{"formula": "aminated (001) surface of monoclinic HfO2 with bridging NH2 and OH densities of 3.8 and 3.8 nm⁻², respectively", "case": "reaction N-H* + MoCl5 → N-MoCl4* + HCl, surface cell area 1.06 nm²", "xc": "rev-vdW-DF2//r²SCAN+rVV10", "remark": "r2SCAN+rVV10 missed its lab check on barriers; other bonds change too; the slab has a lower form", "transition-state energy relative to the separated reactants [eV]": -0.63}
{"formula": "Si(100)-(2×1) surface with one OH and one H per dimer and all OH groups aligned on one side of the row", "case": "reaction O-[C3H9Si]* + MoCl5 → O-MoCl4* + [C3H9Si]Cl at a full inhibitor layer of (dimethylamino)trimethylsilane (bound by SiMe3(NMe2) + H* → SiC3H9* + C2H7N; 3.4 per nm²), less one molecule per cell,, surface cell area 1.18 nm²", "xc": "r²SCAN+rVV10", "remark": "not checked against measurements; an unconfirmed saddle; its electronic state is in doubt", "transition-state energy relative to the separated reactants [eV]": 0.99}